When the band of the bend of SiH bonded to three Si (4 modes per cell) at the reacting site after the step SbH3(g) → SbH2* + H* (at two bonded surface atoms (bare Si and bare Si)) on otherwise H-passivated (110) surface of Si (1.3 nm² cell) is calculated with rev-vdW-DF2 (remark: the product may have lower forms), the harmonic wavenumber (intensity-weighted mean) is 607 cm-1.
We ran PBEsol on the band of the O-H stretch of OH bonded to Hf (the 3rd highest in wavenumber of 3 such; one mode per cell) at the reacting site before the step Hf-O-H* + SiCl4 → Hf-O-SiCl3* + HCl (earlier: HfCl4 binds at O-H and loses Cl as HCl, then H2O replaces the grafted group's Cl with OH, releasing HCl (three times)) on α-cristobalite SiO₂(101) with a single-silanol density of 4.9 nm⁻² (1.6 nm² cell) (remark: such values missed their lab check in r2SCAN+rVV10) and found that its harmonic wavenumber is 3709 cm-1.
When gaseous SOF2⁺ (doublet, cation of: thionyl fluoride) is calculated with ωB97X-D3(BJ), the harmonic wavenumber (mode 1 of 6 in ascending order) is 388 cm-1, the harmonic wavenumber (mode 2 of 6 in ascending order) is 402 cm-1, the harmonic wavenumber (mode 3 of 6 in ascending order) is 452 cm-1, the harmonic wavenumber (mode 4 of 6 in ascending order) is 907 cm-1, the harmonic wavenumber (mode 5 of 6 in ascending order) is 982 cm-1 and the harmonic wavenumber (mode 6 of 6 in ascending order) is 1270 cm-1.
We ran PBEsol on the band of the bend of OH bonded to two Al and Hf (mixed with the bend of OH bonded to two Al; the highest in wavenumber of 3 such; one mode per cell) at the reacting site after the step O-H* + O-HfCl3* → (O)2HfCl2* + HCl (earlier: HfCl4 binds at O-H and loses Cl as HCl) on hydroxylated alpha-Al₂O₃ (0001) carrying 15.3 × 10¹⁴ bridging OH/cm² (1.4 nm² cell) (remark: such values missed their lab check in r2SCAN+rVV10; the product may have lower forms) and found that its harmonic wavenumber is 880 cm-1.
When the band of the O-H stretch of OH bonded to two Hf (one mode per cell) at the reacting site before the step O-H* + O-HfCl3* → (O)2HfCl2* + HCl (earlier: HfCl4 binds at O-H and loses Cl as HCl) on hydroxylated monoclinic HfO2(-111), with 2.3 terminal OH and 2.3 bridging OH per nm² (1.3 nm² cell) is calculated with rev-vdW-DF2 (remark: such values missed their lab check in r2SCAN+rVV10), the harmonic wavenumber is 3654 cm-1.
When a native N interstitial in beta-silicon nitride (charge -1, C1 symmetry, local vibrational mode: the 2nd highest of 2 found about its light atoms, mostly of atoms other than the defect's N, in a phonon gap) is calculated with HSE06 at r2SCAN's lattice (remark: its lab check passed, but had no case like this; the structure may be metastable in r2SCAN; the defect has a further local mode, which wasn't calculated; may lie within the host's longitudinal optical band), the harmonic wavenumber is 777 cm-1.
When the band of the Mo-Cl stretch of Cl bonded to Mo (mixed with the skeletal bend at Mo bonded to Cl, Ge and two O; one mode per cell) at the reacting site after the step Ge-H* + MoO2Cl2 → Ge-MoO2Cl* + HCl on Ge(100)-(2×1) with the dangling bond of each dimer atom saturated by H (1.3 nm² cell) is calculated with r2SCAN+rVV10 (remark: the product may have lower forms), the harmonic wavenumber is 427 cm-1 and the harmonic wavenumber with D in place of H is 427 cm-1.
We ran HSE06 at r2SCAN's lattice on Mg incorporated on the Si sublattice neighboring C on the Si site in 4H-silicon carbide (4H polytype, charge 0, C1 but nearly Cs symmetry, local vibrational mode: the 3rd highest of 4, mostly of atoms other than the defect's C, in a phonon gap) (remark: its lab check passed, but had no case like this; the ground state's spin is unsure) and found that its harmonic wavenumber is 686 cm-1.
We ran r2SCAN+rVV10 on the band of the rock of CH3 bonded to C (mixed with the C-C stretch of CH3 bonded to C; N-C stretch of CH2 bonded to C and N; the 2nd highest in wavenumber of 3 such; 3 modes per cell) at the reacting site after the step N-H* + Hf(NEtMe)4 → N-Hf(NEtMe)3* + HNEtMe on (NH₂ + H)/AlN(10-10) at full coverage (one NH₂ atop each surface Al, one H atop each surface N) (0.9 nm² cell) (remark: noisy force constants; the product may have lower forms) and found that its harmonic wavenumber (intensity-weighted mean) is 886 cm-1 and its harmonic wavenumber with D in place of H is 729 cm-1.
When the band of the O-H stretch of hydrogen-bonded OH bonded to three Mg (2 modes per cell) at the reacting site after the step O-H* + MoO2Cl2 → O-MoO2Cl* + HCl on hydroxylated MgO(111), with 13.1 bridging OH per nm² (0.9 nm² cell) is calculated with r2SCAN+rVV10 (remark: such values missed their lab check in r2SCAN+rVV10; the product may have lower forms), the harmonic wavenumber (intensity-weighted mean) is 3765 cm-1 and the harmonic wavenumber with D in place of H is 2742 cm-1.
When the band of the rock of CH3 bonded to N (mixed with the antisymmetric deformation of CH3 bonded to N; the highest in wavenumber of 3 such; 3 modes per cell) at the reacting site after the step Si-H* + Hf(NMe2)4 → Si-Hf(NMe2)3* + HNMe2 on Si0.5Ge0.5(100)-(2×1), with one H on each dimer atom (1.2 nm² cell) is calculated with rev-vdW-DF2 (remark: one random arrangement of the alloy; the product may have lower forms), the harmonic wavenumber (intensity-weighted mean) is 1244 cm-1.
When N incorporated on the O sublattice in cubic indium oxide (charge +2, C1 symmetry, local vibrational mode: the only one, mainly a stretch of O-N) is calculated with r2SCAN (remark: its lab check passed, but had no case like this), the harmonic wavenumber is 958 cm-1, the harmonic wavenumber (¹⁵N in place of ¹⁴N at the defect's N) is 941 cm-1 and the harmonic wavenumber (¹⁸O in place of ¹⁶O at an O 1.41 Å from the defect's N) is 934 cm-1.
When H at an interstitial site neighboring B incorporated on the Ga sublattice in ZB gallium arsenide (charge 0, C3v symmetry, local vibrational mode: the 2nd highest of 4, a bend or wag of H across its bond to B, 2-fold degenerate) is calculated with RPBE at r2SCAN's lattice, the harmonic wavenumber (64-site cell, one k-point) is 755 cm-1.
We ran rev-vdW-DF2 on the band of the rock of NH2 bonded to Ga (mixed with the wag of NH2 bonded to Ga; the 3rd highest in wavenumber of 3 such; 2 modes per cell) on NH₂/NH₃-terminated GaN(0001) (3:1 ratio, all surface Ga atoms capped) (1.0 nm² cell) (remark: the slab has an unscreened polarization field) and found that its harmonic wavenumber (intensity-weighted mean) is 770 cm-1.